Simulation summary

Si•(O₂Si) dangling bond near the Si(111)/SiO₂ boundary, 1.4 Å into the amorphous SiO2 from interface 1, total charge 0, reaction: Si• + NH3 → Si-NH2 + H / RPBE (remark: one path at one site in one model; the bonds that change differ from those named; the released atom ends up bonded, not free; only one step of a longer route, starting from an intermediate; not checked against measurements) / activation energy of the reverse reaction 0.20 eV
Si(100)-(2×1):Br with one Br on each dimer atom, etch step (*Si)2SiBr2 + HBr(g) → (*Si)SiBr3 + *SiH (HBr breaking the Si-Si back bond; once the site has reacted with 1 Br2), 1.18 nm² surface cell / HSE06-D3(BJ)//r2SCAN+rVV10 (remark: r2SCAN+rVV10 missed its lab check on barriers; a higher saddle may lie on the way; a lower path may exist; includes the strain of a crowded layer; one ligand starts as a bridge to another atom; other bonds change too; the saddle covers only a later part of the step; the saddle covers only part of the step) / Ea,rev 1.85 eV
As DB with one Al, one Ga and one In back bond near the Al₂O₃/As-terminated In₀.₅Ga₀.₅As(001) interface, 1.1 Å into the In0.5Ga0.5As from interface 1, the upper As-terminated (001) face of In0.5Ga0.5As against Al2O3, total charge 0, reaction: As-H + H′2 → As-H′ + HH′ / RPBE (remark: one path at one site in one model; an end point may not be fully relaxed; more than one step, with one saddle converged; the path dips below its end; not checked against measurements) / activation energy of the reverse reaction 0.57 eV
hydroxylated rutile SnO₂(110) with 4.7 terminal OH and 4.7 bridging OH per nm², reaction O-H* + O-SnMe(NMe2)2* → (O)2SnMe(NMe2)* + HNMe2 (later ligand exchange; following O-H* + SnMe(NMe2)3 → O-SnMe(NMe2)2* + HNMe2; the grafted Sn is bonded to one O and one OH of the surface), 1.29 nm² surface cell / HSE06-D3(BJ)//r2SCAN+rVV10 (remark: r2SCAN+rVV10 missed its lab check on barriers; other bonds change too; sensitive to the slab's thickness) / Eb,rev referenced to the adsorbed products 0.43 eV / ΔE‡_overall, largest rise from any state to a subsequent one, desorption step included 0.78 eV
β-Si3N4(0001) with 6.0 NH2 and 6.0 NH per nm², etch step (*N)2(*NH)SiF + HF(g) + NH3(g) → (*N)(*NH)SiF2 + *NH + NH3(g) (HF breaking the Si-N back bond (to *N), with NH3 as the proton's relay), 1.50 nm² cell / rev-vdW-DF2//r2SCAN+rVV10 (remark: r2SCAN+rVV10 missed its lab check on barriers; a higher saddle may lie on the way; the saddle covers only a later part of the step; the saddle covers only part of the step) / reverse barrier height referenced to the adsorbed products 0.09 eV
hydroxylated α-Al2O3(0001), with 15.3 bridging OH per nm², reaction O-H* + Ti(C5Me5)(OMe)3 → O-Ti(C5Me5)(OMe)2* + MeOH (first ligand exchange), 1.37 nm² cell / rev-vdW-DF2//r2SCAN+rVV10 (remark: r2SCAN+rVV10 missed its lab check on barriers; other bonds change too) / reverse activation barrier Ea,r with respect to the adsorbed products 0.94 eV
fluorinated anatase TiO2(101), with 5.2 terminal F and 5.2 bridging F per nm², etch step *TiF2 + *O + HF(g) + H2O(g) → *TiF2-F + *O-H + H2O(g), where F is shared with Ti (HF splitting its H-F bond over TiF2 and O, with H2O as the proton's relay), 1.16 nm² cell / ωB97M-V//r2SCAN+rVV10 (remark: not checked against measurements; a higher saddle may lie on the way; the product is barely a minimum; the saddle covers only a later part of the step; the saddle covers only part of the step) / reverse barrier height referenced to the adsorbed products 0.03 eV
amorphous SiO₂ with a surface concentration of 1.4 free –OH sites/nm², etch step (*O)3SiF + HF(g) + NH3(g) → (*O)2SiF2 + *OH + NH3(g) (HF breaking the Si-O back bond, with NH3 as the proton's relay), attack on the 1.66 Å bond of the Si with pre-reaction bonds to F (1.58 Å) and O (1.62, 1.64, 1.66 Å), in a cell of 1.45 nm² / HSE06-D3(BJ)//r2SCAN+rVV10 (remark: r2SCAN+rVV10 missed its lab check on barriers; a barrierless path may exist; a higher saddle may lie on the way; one patch of a glass that a learned potential made; one site of one small amorphous model; the saddle covers only a later part of the step; the saddle covers only part of the step; the surface is metastable, as it has a lower form) / reverse activation barrier with respect to the adsorbed final state 0.98 eV